First-principles data

Compound	Case	Functional	Remark	Isotropic ⁶⁹Ga hyperfine coupling a [MHz]	Axial ⁶⁹Ga hyperfine coupling b (A∥ = a + 2b) [MHz]
beta-Ga2O3	C-Fe pair (C(O)–Fe(Ga)), charge +1, spin 2, on the Ga site with 6 O at a mean 2.00 Å and the O site with 3 Ga at a mean 1.87 Å, about Cs symmetry, nucleus: Ga with 4 O at 1.83 to 1.86 Å, 3.35 Å from the atom with the most spin, mean of 2 alike	HSE	may be spin-contaminated; the isotropic part lacks core polarization	8.41	0.96